We ran binary-encounter-Bethe (BEB) theory on Hartree-Fock orbitals with an ωB97M-V threshold on gaseous CoCl2(NCMe) (name: (acetonitrile)dichlorocobalt) (remark: not checked against measurements; Hartree-Fock's electronic state may differ from DFT's) and found that its total electron-impact ionization cross section at 10 eV is 0.0418 Å², its total electron-impact ionization cross section at 12 eV is 0.502 Å², its total electron-impact ionization cross section at 15 eV is 2.32 Å², its total electron-impact ionization cross section at 20 eV is 5.37 Å², its total electron-impact ionization cross section at 30 eV is 9.87 Å² and its total electron-impact ionization cross section at 50 eV is 13.8 Å².
We ran binary-encounter-Bethe (BEB) theory on Hartree-Fock orbitals with an ωB97M-V threshold on gaseous Me2SO (name: dimethyl sulfoxide) (remark: not checked against measurements) and found that its total electron-impact ionization cross section at 10 eV is 0.142 Å², its total electron-impact ionization cross section at 12 eV is 0.466 Å², its total electron-impact ionization cross section at 15 eV is 1.11 Å², its total electron-impact ionization cross section at 20 eV is 3.04 Å², its total electron-impact ionization cross section at 30 eV is 6.32 Å² and its total electron-impact ionization cross section at 50 eV is 9.30 Å².
When gaseous Al(SH) (name: (sulfanyl)aluminium) is calculated with binary-encounter-Bethe (BEB) theory on Hartree-Fock orbitals with an ωB97M-V threshold (remark: not checked against measurements), the total electron-impact ionization cross section at 10 eV is 0.482 Å², the total electron-impact ionization cross section at 12 eV is 1.43 Å², the total electron-impact ionization cross section at 15 eV is 2.89 Å², the total electron-impact ionization cross section at 20 eV is 4.99 Å², the total electron-impact ionization cross section at 30 eV is 7.09 Å² and the total electron-impact ionization cross section at 50 eV is 8.07 Å².
When gaseous Hf(CH2SiMe3)Cl3 (name: trichloro(trimethylsilylmethyl)hafnium) is calculated with binary-encounter-Bethe (BEB) theory on Hartree-Fock orbitals with an ωB97M-V threshold (remark: not checked against measurements; Hartree-Fock's electronic state may differ from DFT's), the total electron-impact ionization cross section at 10 eV is 0.0272 Å², the total electron-impact ionization cross section at 12 eV is 0.339 Å², the total electron-impact ionization cross section at 15 eV is 2.54 Å², the total electron-impact ionization cross section at 20 eV is 9.17 Å², the total electron-impact ionization cross section at 30 eV is 18.1 Å² and the total electron-impact ionization cross section at 50 eV is 25.2 Å².